DFT results

orthorhombic Sn3Co6TiZr2 (space group Immm, No. 71) | r²SCAN+rVV10 (remark: doubtful: it includes the strain energy of another functional's geometry) | energy relative to the composition-weighted average of ZrCo2Sn and TiCo2Sn in their Fm-3m forms 8.280 meV/atom
In5PSb4 (space group R3m), +3% biaxial strain in the (0001) plane | HISS | mean atomic volume 33.9 Å3/atom
monoclinic TiMoZr2Si4 (space group Pm, No. 6) | PBEsol | DOS within ~0.2 eV of E_F 0.569 states/eV per atom | G_H 94.64 GPa | VRH Young's modulus 238.6 GPa | isotropic Poisson ratio (VRH) 0.261 | longitudinal sound speed in the polycrystalline material 7.102 km/s | transverse elastic wave velocity in the polycrystal 4.041 km/s
hexagonal W3Te4 (space group P6_3/m, No. 176) | PBEsol | mean atomic volume 23.3 Å3/atom
tetragonal AlInCu2Se4 (space group I-4, No. 82) | HSE06 | computed E_g^dir 1.455 eV
tetragonal B2PSb (space group I-42d, No. 122) | r2SCAN | mean atomic volume 14.5 Å3/atom
Ni8Sn (space group I4/mmm) | PET-OMat-S (machine-learned potential) (remark: without LO-TO splitting) | highest optical phonon frequency at Γ 266 cm^-1
monoclinic CdCaBa2C4O12 (space group Pm, No. 6) | HSE06 | computed energy band gap 5.48 eV
tetragonal AuVHf2 (space group P4/mmm, No. 123) | TPSS | DOS within ~0.2 eV of E_F 1.106 states/eV per atom | average Fermi velocity 3.142 10⁵ m/s
TiWCN (space group Pmn21) | r2SCAN | calculated density 10.55 g/cc | nearest-neighbor distance averaged over all atoms 2.146 Å | a-axis lattice constant 2.887 Å | unit-cell edge length b 5.569 Å | c-axis length 5.043 Å | average Ti-site bond length (6 nearest neighbors) 2.187 Å
orthorhombic B5N4As (space group Imm2, No. 44) | PBEsol | frequency of the lowest Γ-point optical mode (negative values denote imaginary frequencies) 217.7 cm^-1
tetragonal ScGeSb (space group P4/nmm, No. 129) | HSE06 | elastic stiffness coefficient c33 153.6 GPa | elastic stiffness coefficient c44 58.16 GPa | isotropic Poisson ratio (VRH) 0.214 | longitudinal sound speed in the polycrystalline material 5.094 km/s | transverse elastic wave velocity in the polycrystal 3.074 km/s | Θ_D (elastic) 365.4 K
orthorhombic ZrHf3CN3 (space group Pmmm, No. 47) | LDA (remark: doubtful: it includes the strain energy of another functional's geometry) | heat of formation -1.98 eV atom⁻¹
double perovskite NbAlSr2O6, biaxially strained by +3% in the (111) plane, cell otherwise fixed | LC-ωPBE | computed E_g^dir 9.857 eV
rhombohedral NiIr2Ba (space group R-3m, No. 166) | r2SCAN | a-axis lattice constant 4.330 Å | c-axis length 16.97 Å | calculated density 10.49 g/cc | nearest-neighbor distance averaged over all atoms 2.633 Å
monoclinic CdCu2GeSe3Te (space group Cm, No. 8), +0.5% [010] uniaxial strain | PBEsol | strain energy E_s 0.116 meV/atom | uniaxial stress σ (positive in tension) 0.295 GPa